Calculated properties

Crystal	Symmetry	System	Theory	Remark	Result
clean Si(111)-2×2 with adatoms	-	band of the antisymmetric As-H stretch of AsH2 bonded to Si (one mode per cell) at the reacting site after the step AsH3(g) → AsH2* + H* (at an adatom and the nearest rest atom (bare Si and bare Si)), 1.5 nm² cell	rev-vdW-DF2	the product may have lower forms	harmonic vibrational wavenumber ν̃ 2087 cm^-1
diamond-cubic Ge	Fd-3m	Au on Ge's site, at the measured lattice, charge 0, spin 1/2, about Cs symmetry, nucleus: Ge with 4 Ge at 2.44 to 2.45 Å, 2.44 Å from the atom with the most spin, mean of 2 alike	DD-PBE0 on HSE06 geometries	sensitive to the k-mesh; rough, as it's sensitive to the k-mesh; the isotropic part lacks core polarization	isotropic ⁷³Ge hyperfine constant -6.24 MHz; ⁷³Ge axial hyperfine parameter b (defined by A∥ = a + 2b) -2.15 MHz
gas-phase adduct of W(NH₂)₃F₃ with NH₃ preceding protonolysis to W(NH₂)₄F₂ and HF	-	singlet	PW6B95-D3(BJ)//ωB97X-D3(BJ)	not checked against measurements	H_rel (298 K, separated reactants as zero) -26.1 kJ mol⁻¹
hydroxylated anatase TiO₂(001) surface (4.7 terminal OH/nm²)	-	F atom (bonded to Xe; accepting an H bond from O) of intact adsorbed XeF2, coverage 0.78 per nm²	PBEsol ΔSCF on r²SCAN+rVV10 geometries	its lab check passed, but had no case like this; the real surface's full reconstruction is left out; at best metastable, as a reacted form is lower; less sure, as electrons probably drifted into a level that the hole pulls down	BE(F 1s) relative to E_vac of the surface prior to adsorption (single-line experimental calibration) 690.60 eV
A-lanthanum oxide	-	Ge-O pair (Ge(La)–Oᵢ), charge +2, spin 1/2, about C1 symmetry, nucleus: La with 7 O at 2.31 to 2.72 Å, 3.64 Å from the atom with the most spin	r²SCAN on HSE06 geometries	-	Voronoi atomic spin population ρ 0.005 electrons
octafluorocyclobutane adsorbed on bare wurtzite ZnO(10-10)	-	coverage 0.75 per nm², intact	ωB97M-V//r²SCAN+rVV10	not checked against measurements	electronic adsorption energy ΔE_ads, exothermic negative -0.58 eV
amorphous mixed oxide of indium, gallium and zinc in the atomic proportions 1:2:1	-	O atom (neighbours Ga at 1.84 Å (which has 4 O), Zn at 2.01 Å (4 O), In at 2.11 Å (6 O), In at 2.59 Å (7 O)), defect-free, quenched sample 7, 1 eV broadening, energy scale calibrated to ZnO's measured peak	r²SCAN with a full core hole	not checked against measurements; a learned potential made the glass	absolute height of the 1st of 2 peaks in the oxygen K-edge absorption spectrum 1.18 Mb; O K-edge absorption cross section at the 2nd of 2 peaks 1.00 Mb
second intermediate in the aqueous cleavage of the Si-N bond of Si(CH3)2(NH2)-NHSiH3 (a cluster model of SiCN) by HF with HCl	-	3 further explicit waters, etchant at 1 mol/L, its parts already together, associative path; at this point: adduct	ωB97M-V/SMD//B3LYP-D4	-	WBI(Si–N_leaving) 0.46; IAO atomic charge at the Si centre 1.64 e; IAO partial charge of the leaving nitrogen atom -0.94 e; Si-F Wiberg bond order (new bond) 0.57
bare AlN(10-10)	-	surface Al atom (bonded to 3 N, and to Cl of the adsorbate; 0.1 Å below the adsorbate-free surface's top heavy atom; one of 3 alike) beside reacted Si2Cl6 (split into Cl4Si2 (on Al and N) and 2 × Cl (on Al)), coverage 1.08 per nm²	r²SCAN ΔSCF on r²SCAN+rVV10 geometries	its lab check passed, but had no case like this; other products may be lower	Al 2p3/2 BE shift from the substrate signal 0.58 eV; ΔBE_initial(Al 2p3/2) vs. substrate peak 0.48 eV; Al 2p3/2 XPS shift due to final-state effects, measured from the substrate's own peak 0.10 eV
amorphous In-Zn-O with In:Zn = 1:5	-	Zn atom (bonded to 5 O at 1.94 to 2.21 Å), defect-free, quenched sample 4	HSE06 on r²SCAN geometries	such values missed their lab check; a learned potential made the glass	QCC C_Q for Zn-67 -19.2 MHz
the reaction Ir(hfac)(CO)2(g) + 15/4 O2(g) → Ir(s) + 3 CF2O(g) + 4 CO2(g) + 1/2 H2O(g)	-	hfac: hexafluoroacetylacetonate	ωB97M(2) with measured sublimation enthalpies	the same calculation in ωB97M-V missed its lab check	reaction enthalpy at 298 K -16.07 eV
4H-silicon carbide	-	As-Si pair (AsSi–SiC), 4H polytype, charge 0, spin 1/2, on the hexagonal site of C and the quasi-cubic site of Si, about Cs symmetry, nucleus: C with 4 Si at 1.89 Å, 3.56 Å from the atom with the most spin, mean of 2 alike	HSE06	this charge is never the stable one	isotropic ¹³C hyperfine coupling constant 26.6 MHz; b(¹³C) (where A∥ = a + 2b) 0.21 MHz; Voronoi atomic spin population ρ 0.006 electrons; Ns↑ − Ns↓ in the atom's PAW sphere 0.004 electrons; integrated p spin density inside the atomic PAW sphere 0.001 electrons
α-alumina	-	F-N pair (FO–NO), charge +1, spin 1/2, about C1 symmetry, nucleus: O with 4 Al at 1.87 to 1.97 Å, 2.65 Å from the atom with the most spin	HSE06	-	isotropic part of the ¹⁷O hyperfine tensor -4.92 MHz; anisotropic ¹⁷O hyperfine coupling constant b (A∥ = a + 2b) -3.64 MHz; ¹⁷O nuclear quadrupole coupling e²Qq/h 2.48 MHz; η_EFG 0.47; Voronoi atomic spin population ρ 0.019 electrons; Ns↑ − Ns↓ in the atom's PAW sphere 0.001 electrons
Ni at the Rh(111)/TaN(0001) coincidence interface with Ta-terminated WC-type TaN	-	substituting on the most compressed Rh site, one solute atom per 1.00 nm², matched at 16:13 surface cells, rotated by 13.9°, TaN strained by 1.5% and 1.5%	r²SCAN	not checked against measurements; an idealized interface, with no sites tried inside the TaN	segregation energy relative to a substitutional site in bulk Rh (negative = favorable segregation) -0.12 eV
molybdenum phosphide	P6̄m2	substitutional Rh impurity at the P site (RhP), rich limits set by the pure elements or spontaneous vacancies, ignoring other compounds	RPBE on r²SCAN geometries	not checked against measurements	dissolution energy of Rh from bulk Rh (Mo-rich) 2.04 eV; dissolution energy of Rh from bulk Rh (P-rich) 3.29 eV
amorphous InGaZnO₄ with a low mass density of 5.53 g cm⁻³	-	metal atom (of those within 4 Å) whose 1s level changes most at interstitial H (charge +1)	LAK on r²SCAN geometries	such values missed their lab check; a learned potential made the glass; some sites include a lasting rearrangement of the glass	average magnitude of C_Q(⁷¹Ga) over 12 such Ga sites 18.5 MHz; minimum absolute ⁷¹Ga quadrupolar coupling constant C_Q among 12 sites where that atom is Ga 8.9 MHz; magnitude of the strongest ⁷¹Ga NMR quadrupolar coupling C_Q among 12 such Ga sites 29.3 MHz; 1σ site-to-site scatter of the unsigned ⁷¹Ga quadrupole coupling C_Q (e²qQ/h) for 12 sites where the atom in question is Ga 5.2 MHz; site-averaged size of the nuclear quadrupole coupling constant C_Q of ⁷¹Ga over 9 sites with 4 O neighbors 17.5 MHz; site-averaged size of the nuclear quadrupole coupling constant C_Q of ⁷¹Ga over 3 sites with 5 O neighbors 21.7 MHz
the reaction SiH3Cl* → SiH2Cl* + H* on Si-terminated C54-TiSi2(111) precovered with 10.3 CH3 per nm²	-	1.36 nm² cell	optB88-vdW//rev-vdW-DF2	the same calculation in rev-vdW-DF2 missed its lab check on clean surfaces' barriers; the surface itself rearranges; the layer rearranges into a lower form than its reference; the layer has a lower arrangement that the search missed; counts from the reactant's rearranged layer; the top may be too high, as its layer is in a higher form than the reactant's; may include a further rebuilding of the surface; the barrier may be too low, as DFT didn't follow the whole path	activation barrier relative to the adsorbed reactant 2.17 eV
gas-phase oxidative addition Ru(chd)(CO)2 + PH3 → RuH(PH2)(chd)(CO)2	-	chd: 1,3-cyclohexadiene	transition-state theory with Eckart tunneling on ωB97M-V//ωB97X-D3(BJ)	this method missed its lab check on rates; overstated, as the saddle lies below the reactants; may be far slower at low pressure; the pair may be trapped as a complex	log10 k_HPL at 100 °C (k in cm³/molecule/s) -9.4; log10 k_HPL at 200 °C (k in cm³/molecule/s) -9.4; log10 k_HPL at 300 °C (k in cm³/molecule/s) -9.7; log10 k_HPL at 400 °C (k in cm³/molecule/s) -10.1
monoclinic hafnium oxide	P2₁/c	Ba-Nb pair (BaHf–NbHf), charge -2, spin 1/2, about C1 symmetry, nucleus: O with 1 Nb at 1.92 Å, 1 Hf at 1.98 Å and 1 Ba at 2.37 Å, 1.92 Å from the atom with the most spin	DD-PBE0 on HSE06 geometries	-	isotropic part of the ¹⁷O hyperfine tensor 2.60 MHz; anisotropic ¹⁷O hyperfine coupling constant b (A∥ = a + 2b) -1.48 MHz; ¹⁷O nuclear quadrupole coupling e²Qq/h 2.74 MHz; Voronoi atomic spin population ρ 0.006 electrons
amorphous mixed oxide of indium, gallium and zinc in the atomic proportions 3:1:1	-	Zn atom (bonded to 4 O; 2.80 Å from the defect) at an O vacancy holding two H (charge +2; as one H on metal and a hydroxyl; the missing O was bonded to 2 In and 1 Ga; nearest metals Ga at 1.7 Å, In at 2.3 Å, In at 2.9 Å, In at 3.3 Å and Zn at 3.4 Å)	r²SCAN	not checked against measurements; a learned potential made the glass; includes a lasting rearrangement of the glass; without the cell's charged background, about 0.2 eV higher per unit of positive charge; with the core hole its sign may differ	initial-state Zn 1s binding energy relative to the average for zinc in the defect-free film -0.12 eV; initial-state Zn 1s core-level shift (CLS) from the same atom's binding energy in the pristine structure 0.37 eV
As-doped AlN (P63mc, 2.78% of N sites substituted, 1.3×10²¹ cm⁻³)	-	periodic array of neutral dopants, at the undoped r2SCAN lattice, no spin-orbit coupling	TASK on r²SCAN geometries	not checked against measurements	computed band gap Eg of the undoped host 5.876 eV; computed doped-supercell band gap (filled to empty bands, sampled k-points) 4.711 eV
S-substituted zinc blende Zn₀.₆₇Mg₀.₃₃O (8.33% of anion sites)	-	stress-free, one quasi-random Zn32Mg16O44S4 cell	HSE06 on r²SCAN+rVV10 geometries	not checked against measurements	valence-band maximum relative to that of the wurtzite phase, aligned at the anions 0.19 eV; shift of the conduction band minimum from its wurtzite-phase value, referenced to the anions -0.14 eV
niobium carbide	Fm3̄m	substitutional Sn impurity at the C site (SnC), rich limits set by the pure elements or spontaneous vacancies, ignoring other compounds	r²SCAN	not checked against measurements	dissolution energy of Sn from bulk Sn (Nb-rich) 7.29 eV; dissolution energy of Sn from bulk Sn (C-rich) 7.35 eV
Ruddlesden-Popper Sr₄Ti₃O₁₀ with 4 Sr replaced by Ba per 2 formula units	-	lowest arrangement found, stress-free, space group Fmm2	PBEsol	not checked against measurements	lowest zone-centre optical mode frequency (34-atom cell, LO–TO splitting neglected) 61 cm^-1; highest Γ-point optical phonon frequency (34-atom cell, without LO-TO splitting) 763 cm^-1
amorphous In-Zn-O with In:Zn = 5:1	-	O atom (bonded to 3 In and 1 Zn; 2.75 Å from the defect) at interstitial H (charge -1; as H on metal; nearest metals In at 1.9 Å, In at 2.0 Å, In at 2.8 Å, Zn at 3.0 Å and In at 3.2 Å)	LAK on r²SCAN geometries	such values missed their lab check; a learned potential made the glass; usually not the lowest form at this charge; includes a lasting rearrangement of the glass	C_Q (e²qQ/h) of ¹⁷O 2.19 MHz
the reaction CoCp(CO)2* → Co(cyclo[CCHCHCHCH])(CO)2* + H* on Si-terminated CoSi2(111) precovered with 6.1 I per nm²	-	1.49 nm² cell	rev-vdW-DF2	this method missed its lab check on clean surfaces' barriers; the layer rearranges into a higher form than its reference, and a lower one may exist; the search may have missed a lower arrangement of the layer	activation barrier relative to the adsorbed reactant 1.92 eV; ETS relative to the gas-phase reactant 1.40 eV
porous organosilicate glass (SiCOH) with a CH3:Si ratio of 2:3 (Si₂₇C₁₈O₄₅H₅₄ model)	-	reaction Si-CH3 + CH3OH → Si-OCH3 + CH4 of one molecule with one Si-CH3 bond, at one 1.84 Å bond picked for a low transition state, with the attacked Si bonded to 3 O and 1 C, and the leaving C to 3 H and 1 Si at angles of 110°, 111° and 111° to the bond, before the molecule comes	r²SCAN+rVV10	the glass is a bond-switching model	atoms-in-molecules (AIM) charge on the Si undergoing attack 3.16 e; Bader charge q(C) of the leaving atom -0.75 e
gaseous disilazane	-	-	G0W0@ωB97X-D3(BJ)//ωB97X-D3(BJ)	not checked against measurements	vertical ionization energy from occupied level 10 (counted from the HOMO, degenerate levels as one) 26.7 eV
amorphous mixed oxide of indium, gallium and zinc in the atomic proportions 2:3:1	-	O atom (bonded to 1 In and 3 Ga at 1.87 to 2.29 Å), defect-free, quenched sample 4	HSE06 on r²SCAN geometries	such values missed their lab check; a learned potential made the glass	C_Q (e²qQ/h) of ¹⁷O 2.21 MHz
MgAl2O4 spinel	Fd-3m	Gd on Mg's site, with the pure elements as reservoirs	r²SCAN with HSE06 band edges	the guest's 4f shell is frozen; not checked against measurements	defect formation energy with EF halfway between the VBM and CBM -0.04 eV; thermodynamically stable charge state at EF = E_VBM + Eg/2 1 e
ruthenium dioxide	P4₂/mnm	P trapped at a vacancy of Ru, P next to 6 O	RPBE on rescaled r²SCAN geometries	not checked against measurements; run without spin, though r2SCAN would give the crystal moments	ZPE-uncorrected E_bind(P_i–vacancy) with attraction taken as positive 3.89 eV; zero-point-corrected vacancy binding energy E_bind of interstitial P (ZPE from r2SCAN, positive when binding is favorable) 3.93 eV
α-quartz SiO2	P3221	Hf on Si's site next to Hf on Si's site, in its lowest form at each charge	HSE06	the pair may not be bound; not checked against measurements	E(0/+) - E_VBM 0.45 eV